First-principles data

Formula; Space group; Theory; Result
Rb5Ni2O4; P-1, no. 2; DFT (r2SCAN); net magnetization 0.14 T
MgAg5Zn6; Immm, no. 71; DFT (r2SCAN); "average Mg Bader charge 1.57 e; average Ag Bader charge -0.41 e; average Zn Bader charge 0.08 e"